First-principles data

Compound, Symmetry, Case, Method, Remark, Result
cobalt monochloride, "Fm3̄m, #225", start: HSE06, spin-polarised G0W0@HSE06, -, energy of the lowest unoccupied d state relative to the CBM (G0W0 on HSE06) 1.56 eV
Ca₂CoNi₂Rh, "C2/m, #12", -, "the learned potential PET-OMATPES, at its own relaxed structure and not DFT's", -, "V0 (MLIP-relaxed structure) 16.01 Å³ per atom; E_f (MLIP energies, MLIP-relaxed geometries) -0.185 eV atom⁻¹; energy relative to competing phases from a machine-learning potential at its own optimized geometries 30 meV/atom"
Cr3Si-type Ta₃Si, -, -, DFT-r2SCAN, -, shear modulus 84 GPa; Young's modulus E 223 GPa
SmBi₃O₄Cl₄, "Pmm2, #25", -, vdW-DF3-opt2, -, volume per atom 18.4 Å³ per atom
TeSe₂, "R3̄m, #166", -, r2SCAN+rVV10, -, magnetic moment 0.00 μB per atom
Cs₃Sc₂Sb₃, "C2/m, #12", -, DFT-HSE06, -, calculated min. direct gap 1.61 eV
PdS₂Br₆, "P1̄, #2", -, r2SCAN+rVV10, -, ΔEf -0.16 eV atom⁻¹
GeNBr, "Pca2₁, #29", -, rev-vdW-DF2, -, density ρ 4.31 g/cc; energy relative to competing phases 38 meV/atom
ErScO3, Pnma, -, DFT-PBE, -, ΔEf -3.54 eV atom⁻¹
Sc₃Ni₄B₄C₃, "I4/mmm, #139", spin polarization neglected, r2SCAN+rVV10, -, density ρ 5.18 g/cc; cohesive energy 6.36 eV atom⁻¹; DOS at the Fermi level 0.202 per eV per atom
BaZr2F10, C2/c, -, "a learned potential, on a structure that the potential relaxed and DFT didn't", -, "MLIP-relaxed volume (no DFT relaxation) 20.80 Å³ per atom; ΔEf with both energy and relaxation from an ML potential instead of DFT -4.009 eV atom⁻¹; ML-potential decomposition energy (negative if stable, structure relaxed by the potential and not by DFT) 65 meV/atom"
nickel dichromate, "P2₁, #4", element: Li, derived from the filling of voids (a learned potential's choice of filling), -, Li insertion capacity 95 mAh/g
ScPtAl, Pnma, -, DFT-PBE, -, ΔEf -1.14 eV atom⁻¹
Rb₃Mn₂OsH₉, "R3̄m, #166", -, DFT-r2SCAN, -, r2SCAN saturation magnetization μ_0M_s 0.00 T
SnAs₄Te₄, "P3̄m1, #164", -, r2SCAN+rVV10, -, density ρ 6.42 g/cc; energy relative to competing phases 65 meV/atom; cohesive energy 2.86 eV atom⁻¹; DOS at the Fermi level 0.07 per eV per atom
Ca2LaSbO6, P21/c, -, DFT-HSE06, -, calculated band gap Eg 5.35 eV
Cu₂MoO₅, "Cm, #8", -, DFT-r2SCAN, -, volume per atom 12.0 Å³ per atom
NiAsO₄, "P3₁21, #152", -, r2SCAN+U, the magnetic order is undecided, maximum atomic magnetic moment μ_max 1.99 Bohr magnetons; magnetic polarization J 0.43 T; energy of the lowest non-ferromagnetic order relative to the ferromagnetic state 0.0 meV per magnetic atom
ZrIrGa₂, "Cmcm, #63", spin polarization neglected, DFT-r2SCAN, -, volume per atom 16.6 Å³ per atom
Li₃Mg₃Cu, "R3m, #160", -, DFT-r2SCAN, -, energy relative to competing phases 44 meV/atom; DOS at the Fermi level 0.39 per eV per atom
Li₇N₂Cl, "R3̄m, #166", -, DFT-r2SCAN, -, ion-clamped dielectric constant (r²SCAN) 4.17
VOsP, "Pnma, #62", -, DFT-r2SCAN, -, volume per atom 13.5 Å³ per atom
BaCu2O2, I41/amd, -, DFT-PBE, -, density ρ 5.80 g/cc; energy relative to competing phases -25 meV/atom; cohesive energy 4.38 eV atom⁻¹
KMnCl₄, "R3̄, #148", -, r2SCAN+U, -, magnetic moment 0.67 μB per atom
TaOs, "P4/mmm, #123", -, DFT-r2SCAN, -, shear modulus 106 GPa; Young's modulus E 285 GPa
CrVP₂S₆, "C2, #5", -, DFT-HSE06, -, calculated min. direct gap 2.23 eV
Na₃Mn₂O₅, "P1̄, #2", element: Mn, PBEsol+U+V (U and V by linear response), -, PBEsol+U+V band gap 1.14 eV
SrMn₂Sb₂, "P3̄m1, #164", -, DFT-PBE, -, magnetic moment 0.00 μB per atom
Rh₃Hg₄Tl₂, "I4/mcm, #140", -, DFT-r2SCAN, -, incompressibility 88 GPa
Sr₂CrRuO₆, "P4/mmm, #123", -, DFT-r2SCAN, -, maximum atomic magnetic moment μ_max 2.11 Bohr magnetons; energy of the lowest non-ferromagnetic order relative to the ferromagnetic state -255 meV per magnetic atom
Fe₃CrO₆, "C2, #5", -, r2SCAN+U, -, density ρ 4.77 g/cc; energy relative to competing phases 91 meV/atom
NiMnTeO₆, "P312, #149", -, r2SCAN+U, -, density ρ 5.91 g/cc; energy relative to competing phases 16 meV/atom